First-principles data

LaCuI (P-3m1), (0001) surface / r²SCAN+rVV10 / surface energy: 0.12 J/m²